DFT results

HSE06 (relaxed in HSE06) gives F on O's site in amorphous In-Zn oxide (In:Zn = 1:1) (at an O site originally bonded to Zn at 1.95 Å, In at 2.07 Å, Zn at 2.08 Å, In at 2.14 Å, Fermi level at the conduction band minimum, against ½F2 and ½O2) (remark: a learned potential made the glass; not checked against measurements; one site in one model; the ion has left its site, so it's more like an interstitial near a neutral vacancy) a formation energy (charge -1) of 1.61 eV.

HSE06-D3(BJ)//r²SCAN+rVV10 predicts that the etch step *AlBr + HBr(g) → *AlBr-Br + H (on 1 N) (HBr splitting its H-Br bond; once the site has reacted with 1 HBr) on AlN(10$\bar{1}$0) (clean surface) (0.93 nm² supercell) (remark: not checked against measurements; a barrierless path may exist; the product isn't quite the equation's) has a reverse barrier (from an intermediate) of 2.58 eV.

r2SCAN predicts that an O atom (bonded to 2 Ga and 1 Zn; 3.08 Å from the defect) at interstitial H (charge -1; as H on metal; nearest metals Ga at 1.6 Å, Ga at 2.4 Å, Ga at 2.7 Å, Ga at 2.8 Å and Zn at 3.4 Å) in amorphous indium gallium zinc oxide with an atomic ratio of In:Ga:Zn = 1:2:1 (remark: not checked against measurements; a learned potential made the glass; usually not the lowest form at this charge; without the cell's charged background, about 0.2 eV higher per unit of positive charge; with the core hole its sign may differ) has an initial-state O 1s binding-energy shift (relative to its element's mean in the defect-free film) of 0.10 eV and an initial-state O 1s binding-energy shift (relative to the same atom without the defect) of -0.03 eV.

r²SCAN + Boltzmann transport predicts that Mo$_{3}$B$_{2}$ (P4/mbm, #127) (remark: this method missed its lab check) has an electron mean free path at 295 K, as ρλ over the phonon-limited resistivity (along a) of 4.31 nm, an electron mean free path at 295 K, as ρλ over the phonon-limited resistivity (along c) of 3.79 nm, a current-weighted electron mean free path at 295 K (along a) of 4.79 nm and a current-weighted electron mean free path at 295 K (along c) of 4.33 nm.

r2SCAN predicts that heavily doped SiGe (F-43m) with 3.12% substitution of Si by Sb ([Sb] = 7.3×10²⁰ cm⁻³) (neutral dopants arranged periodically in an ordered alloy, fixed undoped r2SCAN cell, without spin-orbit interaction) (remark: the same calculation in HSE06 missed its lab check) has a calculated change in the band gap on doping (between the host-like band edges) of -0.015 eV.

ωB97M-V//ωB97X-D3(BJ) predicts that the gas-phase dissociation RuMeCl3⁻ → RuCl3⁻ + CH3 (remark: not checked against measurements; a ground state's spin is unsure) has a dissociation energy at 0 K of 1.56 eV.

r²SCAN+rVV10 predicts that monoclinic ZrO$_{2}$, space group P21/c, with Ti substituted on 18.8% of the cation sublattice (unstressed, disorder represented by a single Zr$_{26}$Ti$_{6}$O$_{64}$ quasirandom cell) has an effective coordination number of Ti of 5.6, a mean bond length of Ti of 1.992 Å, an effective coordination number of Zr of 6.7, a mean bond length of Zr of 2.134 Å, an effective coordination number of O of 3.3 and a mean bond length of O of 2.107 Å.

DD-PBE0 gives hydrogen interstitial defect in amorphous In-Ga-Zn oxide of metal composition In:Ga:Zn = 2:2:1 (168-atom cell, configuration 4, Fermi energy at the conduction band edge, ½H$_{2}$ reference) (remark: a learned potential made the glass; the activation energy is too high, to judge by measurements) a lowest formation energy plus long-range migration barrier (charge +1) of 0.86 eV.

LDA predicts that anatase TiO$_{2}$ co-doped with 1 Nd on Ti and 1 F on O sites per 8 formula units (lowest-energy arrangement identified, unstressed, Cm, a ≤ b in the ideal anatase setting) (remark: not checked against measurements) has a lattice constant a of 3.739 Å, a lattice constant b of 3.755 Å, a lattice constant c of 10.176 Å, a volume per formula unit of 35.71 Å³ and a largest deviation of a cell angle from 90° of 1.4 degrees.

r²SCAN on HSE06 geometries gives F incorporated on the O sublattice (F$_{\mathrm{O}}$) in HZO (HfZrO$_{4}$) (Pc, #7) (polar orthorhombic phase, Hf and Zr in alternate (001) planes, charge 0, spin 1/2, on the O site with 1 Hf and 2 Zr at a mean 2.11 Å, about C1 symmetry, nucleus: O with 2 Hf at 2.13 to 2.18 Å and 2 Zr at 2.14 to 2.18 Å, 2.18 Å from the atom with the most spin) a quadrupole coupling eQVzz/h of ¹⁷O of -0.84 MHz and a net spin on the atom (in its Voronoi cell) of 0.076 electrons.

TASK predicts that an O vacancy with added SH near the interface of amorphous Al$_{2}$O$_{3}$ on amorphous InGaZnO$_{4}$ (in the amorphous Al$_{2}$O$_{3}$, 0.6 Å away from interface 1) (remark: one site in one model; a metastable level in HSE06; the glass itself may hold the carrier; the passivant doesn't stay bonded at the defect; the same calculation in HSE06 missed its lab check) has a transition level above valence band of amorphous InGaZnO4 (+3/+2) of 1.82 eV.

transition-state theory on rev-vdW-DF2//r²SCAN+rVV10 gives the reaction [C4H10O3P]H* + Hf(NEtMe)4 → [C4H10O3P]Hf(NEtMe)3* + HNEtMe (Hf(NEtMe)4 = tetrakis(ethylmethylamido)hafnium) at a full inhibitor layer of butylphosphonic acid (bound by BuPO3H2 → PC4H10O3* + ½ H2; 5.7 per nm²) on Ru(0001) (clean surface) (lateral cell area 1.57 nm², under 10 Pa of gas) (remark: not checked against measurements; a lower path may exist; from a constrained structure, not a true saddle; the final products' energy is unknown; the reference layer relaxed to a lower form; with estimated vibrations) a log10 of the net rate per site in s⁻¹, ignoring competing reactions (150 °C) of -84.9, a log10 of the net rate per site in s⁻¹, ignoring competing reactions (250 °C) of -70.0 and a log10 of the net rate per site in s⁻¹, ignoring competing reactions (350 °C) of -59.9.

RPBE predicts that Mn at the fcc Cu Σ5 (310)[001] symmetric tilt GB (Γ = 1/0.81 atoms/nm²) (remark: the same calculation in r2SCAN missed its lab check) has a segregation energy from a substitutional site in bulk Cu (negative if bound) (most stable site) of -0.37 eV.

r2SCAN gives a Ga atom (bonded to 4 O; 3.13 Å from the defect) at interstitial H (charge -1; as a hydroxyl; nearest metals Zn at 2.4 Å, Zn at 2.5 Å, Zn at 2.8 Å, In at 2.9 Å and Ga at 2.9 Å) in amorphous In-Ga-Zn oxide (In:Ga:Zn = 1:3:2) (remark: not checked against measurements; a learned potential made the glass; metals trap two of the electrons, and in HSE06 such forms are almost never as stable as charge +1; without the cell's charged background, about 0.2 eV higher per unit of positive charge; with the core hole its sign may differ) an initial-state Ga 1s binding-energy shift (relative to its element's mean in the defect-free film) of 0.12 eV and an initial-state Ga 1s binding-energy shift (relative to the same atom without the defect) of 0.06 eV.

PBEsol on r²SCAN+rVV10 geometries predicts that anatase-phase TiO$_{2}$ in which 2 Sc and 2 Sb replace Ti atoms in a cell of 8 formula units (lowest-energy config. found, stress σ = 0, s.g. P2221, ideal anatase axes a ≤ b) (remark: not checked against measurements) has a mean Born effective charge of Sc along a of 4.34 e, a mean Born effective charge of Sc along b of 4.34 e, a mean Born effective charge of Sc along c of 3.94 e, a mean Born effective charge of Ti along a of 5.41 e, a mean Born effective charge of Ti along b of 5.41 e and a mean Born effective charge of Ti along c of 5.33 e.

RPBE predicts that the exchange of a solute Cu atom with a neighboring Ta vacancy in tantalum metal (Ta) (Im$\bar{3}$m, #229) (d = 2.86 Å, Δ(x, y, z) = (0.5, 0.5, 0.5) in fractional coordinates) (remark: not checked against measurements) has an energy barrier of 0.65 eV.

ωB97X-D3(BJ) gives gaseous MoH2F⁻ (quintet, anion of: fluorodihydridomolybdenum) a Mo-H distance (center to ligand) of 1.778 Å, a Mo-F distance of 2.032 Å, a F-Mo-H angle of 137 degrees and a H-Mo-H angle of 87 degrees.

r2SCAN gives an O atom (bonded to 4 Zn; 3.90 Å from the defect) at interstitial H (charge +1; as a hydroxyl; nearest metals Zn at 2.3 Å, Zn at 2.4 Å, Zn at 2.5 Å, Zn at 2.6 Å and In at 2.7 Å) in amorphous indium gallium zinc oxide with an atomic ratio of In:Ga:Zn = 1:1:4 (remark: not checked against measurements; a learned potential made the glass; without the cell's charged background, about 0.2 eV higher per unit of positive charge; with the core hole its sign may differ) an initial-state O 1s binding-energy shift (relative to its element's mean in the defect-free film) of 0.13 eV and an initial-state O 1s binding-energy shift (relative to the same atom without the defect) of 0.15 eV.

PBEsol + Landauer transport gives the tantalum-containing Σ = 3 (110) twist boundary in body-centred cubic Mo (replacing Mo, 4.75 solute atoms per nm²) (remark: the same calculation in r2SCAN missed its lab check on pure metals' clean boundaries; the solute hardly binds there; the solute's site lies off the boundary plane; may not be converged) a specific resistance added to the clean boundary's of 0.102 fΩ m², a specific resistance of 0.843 fΩ m², a mean electron reflection probability of 50.2 % and a Landauer conductance per area of 0.5961 ×10¹⁵ S/m².

ωB97X-D3(BJ) predicts that the gas-phase oxidative addition of H2 to PtCl2(CO)2 to form PtH2Cl2(CO)2 has an activation entropy at 298 K and 1 bar (from separated reactants, singlet path) of -106.7 J/(mol K) and a zero-point contribution to the activation enthalpy (from separated reactants, singlet path) of 6.8 kJ/mol.

r²SCAN+rVV10 gives a surface W atom (bonded to 10 W, and to C and Ru of the adsorbate; level with the adsorbate-free surface's top heavy atom) beside intact adsorbed RuCp2 on bare W(110) slab (surface concentration Γ = 0.88 nm⁻²) (remark: partly dissociated, with a bond stretched by over 18%) a shortest bond length W-W of 2.66 Å, a longest bond length W-W of 3.33 Å, a bond length W-C (to the adsorbate) of 2.49 Å and a bond length W-Ru (to the adsorbate) of 2.66 Å.

binary-encounter-Bethe (BEB) theory on Hartree-Fock orbitals with an ωB97M-V threshold gives gaseous MoHF3 (name: trifluorohydridomolybdenum) (remark: not checked against measurements; Hartree-Fock's electronic state may differ from DFT's) a total electron-impact ionization cross section at 10 eV of 0.00396 Å², a total electron-impact ionization cross section at 12 eV of 0.157 Å², a total electron-impact ionization cross section at 15 eV of 0.457 Å², a total electron-impact ionization cross section at 20 eV of 1.34 Å², a total electron-impact ionization cross section at 30 eV of 3.60 Å² and a total electron-impact ionization cross section at 50 eV of 5.85 Å².

RPBE//rev-vdW-DF2 predicts that Co(0001) with adsorbed Co(CH$_{3}$)Cl (remark: the same calculation in rev-vdW-DF2 missed its lab check) has a formation energy (against Co(s), CH4(g), HCl(g) and H2(g)) of 0.72 eV.

TASK on r²SCAN geometries gives In$_{2}$O$_{3}$ (cubic, Ia-3) with a substitutional Ti content of 9.5×10²⁰/cm³ (3.12% of In lattice sites) (periodic supercell, dopant charge state q = 0, site next to 6 O, undoped r2SCAN cell parameters, site point group 2, SOC not included) (remark: not checked against measurements; another form is close in energy, and other methods may prefer it) a shift of the valence band edge on doping (aligned at the host's cores) of -0.034 eV, a spectral weight kept by the valence band edge of 93 %, a share of the valence band edge on Ti of 0.0 %, a shift of the conduction band edge on doping (aligned at the host's cores) of 0.001 eV, a spectral weight kept by the conduction band edge of 98 % and a share of the conduction band edge on Ti of 0.6 %.

TASK on r²SCAN geometries predicts that C-doped SiGe (F-43m, 6.25% of Ge sites substituted, 1.5×10²¹ cm⁻³) (neutral dopants arranged periodically in an ordered alloy, fixed undoped r2SCAN cell, without spin-orbit interaction) (remark: not checked against measurements) has a calculated band gap of the undoped host of 1.106 eV.

r²SCAN with semicore states gives an In atom (bonded to 6 O at 2.15 to 2.26 Å) in amorphous indium gallium zinc oxide with an atomic ratio of In:Ga:Zn = 10:1:1 (quenched structure 1, no defects) (remark: such values missed their lab check, which had only other elements; a learned potential made the glass; the sign means little, as η is near 1) a quadrupole coupling C_Q of ¹¹⁵In of -138 MHz.

B3LYP-D4/C-PCM gives the second saddle point on the path by which water, aided by NH$_{3}$, cleaves the Si–Ge bond of the SiGe model compound Si(GeH$_{3}$)(OH)$_{2}$-GeH$_{3}$ in aqueous solution (3 further explicit waters, etchant at 1 mol/L, associative path; at this point: Si-Ge breaks and H transfer) a Si-Ge distance (bond to the leaving group) of 2.568 Å and a magnitude of the imaginary frequency of 472 cm-1.

binary-encounter-Bethe (BEB) theory on Hartree-Fock orbitals with an ωB97M-V threshold gives gaseous InMe2Cl (name: chlorodimethylindium) (remark: not checked against measurements) a total electron-impact ionization cross section at 10 eV of 0.0271 Å², a total electron-impact ionization cross section at 12 eV of 0.453 Å², a total electron-impact ionization cross section at 15 eV of 1.86 Å², a total electron-impact ionization cross section at 20 eV of 4.97 Å², a total electron-impact ionization cross section at 30 eV of 8.97 Å² and a total electron-impact ionization cross section at 50 eV of 12.4 Å².

LDA gives wurtzite ZnO (stress-free) (remark: not checked against measurements) a longitudinal sound speed along c at open circuit of 6.58 km/s.

CCSD(T)//ωB97X-D3(BJ) gives the gas-phase ion-pair formation e⁻ + AlPhCl2 → AlPhCl⁺ + Cl⁻ + e⁻ (remark: not checked against measurements) a thermochemical threshold energy at 0 K of 8.43 eV.

rev-vdW-DF2 predicts that an ordered monolayer of the thiol C11H24S (R-SH → RS* + H*, R = undecyl, H* on a surface anion) on alpha-phase Al$_{2}$O$_{3}$ with a clean exposed (0001) plane (areal density 2.56 nm⁻², 1-molecule supercell) has a number of gauche bonds in the tails of 1 per cell, a mean number of bonds to the surface of 1 per molecule and a bond length from the molecule's S to the surface's Al of 2.22 Å.

r²SCAN+rVV10 gives WF6 adsorbed on bare In0.5Ga0.5As(110) (coverage 0.69 per nm², intact) (remark: this method missed its lab check; the alloy is an ordered stand-in) an adsorption energy (negative if bound) of -0.71 eV.